Calculated properties

At the r2SCAN level, diffusion of interstitial Pt in MoC (P-6m2, No. 187) shows a QTAIM (Bader) net atomic charge of Pt at the saddle point of -0.54 e, a Pt magnetic moment at the saddle point of 0 μB, a defect relaxation volume in the saddle-point configuration of 23.5 Å3, a minimum Pt-C distance at the transition state of 2.04 Å and a minimum Pt-Mo distance at the transition state of 2.35 Å. At the r2SCAN on r2SCAN+rVV10 geometries level, a surface Pt atom (bonded to 9 Pt, and to N of the adsorbate; 0.4 Å above the adsorbate-free surface's top heavy atom; one of 3 alike) beside intact adsorbed HfCp(NMe2)3 on pristine Pt(111) (coverage 0.94 per nm²) shows a ground-state Bader charge of Pt of 0.03 e and a Bader atomic charge q(Pt) in the core-hole final state, hole charge counted of 0.07 e.